Computed values

At the r2SCAN+rVV10 level, the reaction ZrCl4 → ZrCl3* + Cl* (dissociative adsorption) on clean, OH-free siloxane surface of α-quartz SiO2(0001) (calculated in a cell of 1.44 square nanometers) (remark: this method missed its lab check on barriers; may be largely strain) shows an activation energy from the adsorbed state of 3.89 eV, a transition-state energy relative to the separated reactants of 3.48 eV and an overall energy barrier (largest rise from any state to a subsequent one) of 3.89 eV.